DFT results

We ran ωB97X-D3(BJ) on the homogeneous gas reaction PtF6 + SiCl3 → PtF5 + SiCl3F (abstraction route) and found that its Pt-F distance (reacting bond in the first reactant) is 1.82 Å, its Pt-F Mayer bond order (reacting bond in the first reactant) is 0.93 and its Hirshfeld charge on the Pt in the first reactant is 1.05 e. When the gas-phase protolysis Pt(CH3)CpF2 + HF → PtCpF3 + CH4 is calculated with ωB97X-D3(BJ), the Pt-F distance (new bond in the first product) is 1.94 Å, the Pt-F Mayer bond order (new bond in the first product) is 0.71, the Hirshfeld charge on the Pt in the first product is 0.67 e, the H-C distance (new bond in the second product) is 1.10 Å and the H-C Mayer bond order (new bond in the second product) is 1.00.